First-principles data

We ran HSE06 (partly with r²SCAN force constants) + T-matrix and Boltzmann transport on interstitial Li in BN [F-43m] (charge +1, no free-carrier scattering, 1e20 defects/cm³) (remark: the same calculation in r2SCAN missed its lab check on dopants that give free carriers; the defect's scattering is probably a little low) and found that its mean phonon-defect scattering rate τ⁻¹ at a frequency of 3 THz is 0.030 ns⁻¹, its mean phonon-defect scattering rate τ⁻¹ at a frequency of 4 THz is 0.098 ns⁻¹, its mean phonon-defect scattering rate τ⁻¹ at a frequency of 6 THz is 0.52 ns⁻¹, its mean phonon-defect scattering rate τ⁻¹ at a frequency of 8 THz is 1.8 ns⁻¹, its mean phonon-defect scattering rate τ⁻¹ at a frequency of 12 THz is 11 ns⁻¹ and its mean phonon-defect scattering rate τ⁻¹ at a frequency of 16 THz is 45 ns⁻¹.
We ran PBEsol (partly with r²SCAN force constants) + T-matrix and Boltzmann transport on O_C in 3C-SiC (charge state +1, 1 unpaired electron, free-carrier scattering neglected, defect concentration 1 × 10²⁰ cm⁻³) (remark: the same calculation in r2SCAN missed its lab check on dopants that give free carriers; the defect's scattering is probably a little low; leaves out scattering by the defect's spin or reorientation) and found that its mean phonon-defect scattering rate τ⁻¹ at a frequency of 2 THz is 0.31 ns⁻¹, its mean phonon-defect scattering rate τ⁻¹ at a frequency of 3 THz is 2.3 ns⁻¹, its mean phonon-defect scattering rate τ⁻¹ at a frequency of 4 THz is 14 ns⁻¹, its mean phonon-defect scattering rate τ⁻¹ at a frequency of 6 THz is 220 ns⁻¹, its mean phonon-defect scattering rate τ⁻¹ at a frequency of 8 THz is 42 ns⁻¹ and its mean phonon-defect scattering rate τ⁻¹ at a frequency of 12 THz is 47 ns⁻¹.
When In_C in diamond (C) (defects of charge -1 at 1 × 10²⁰ cm⁻³, no scattering by free electrons or holes) is calculated with PBEsol (partly with r²SCAN force constants) + T-matrix and Boltzmann transport (remark: the same calculation in r2SCAN missed its lab check on dopants that give free carriers; from a small supercell, whose images affect the defect strongly), the mean phonon-defect scattering rate τ⁻¹ at a frequency of 4 THz is 11 ns⁻¹, the mean phonon-defect scattering rate τ⁻¹ at a frequency of 6 THz is 1100 ns⁻¹, the mean phonon-defect scattering rate τ⁻¹ at a frequency of 8 THz is 120 ns⁻¹, the mean phonon-defect scattering rate τ⁻¹ at a frequency of 12 THz is 62 ns⁻¹, the mean phonon-defect scattering rate τ⁻¹ at a frequency of 16 THz is 120 ns⁻¹ and the mean phonon-defect scattering rate τ⁻¹ at a frequency of 24 THz is 110 ns⁻¹.
When a vanadium-on-Zn substitution in rhombohedral ZnInGaO4 [R3m] (ordered structure, +3 charge state, defect concentration 1×10²⁰ cm⁻³, electron-phonon scattering neglected) is calculated with PBEsol (partly with r²SCAN force constants) + T-matrix and Boltzmann transport (remark: the same calculation in r2SCAN missed its lab check on dopants that give free carriers; the defect's scattering is probably a little low; the real, disordered material conducts heat much less well), the mean phonon-defect scattering rate τ⁻¹ at a frequency of 0.5 THz is 0.097 ns⁻¹, the mean phonon-defect scattering rate τ⁻¹ at a frequency of 1 THz is 1.7 ns⁻¹, the mean phonon-defect scattering rate τ⁻¹ at a frequency of 1.5 THz is 12 ns⁻¹, the mean phonon-defect scattering rate τ⁻¹ at a frequency of 2 THz is 140 ns⁻¹, the mean phonon-defect scattering rate τ⁻¹ at a frequency of 3 THz is 76 ns⁻¹ and the mean phonon-defect scattering rate τ⁻¹ at a frequency of 4 THz is 110 ns⁻¹.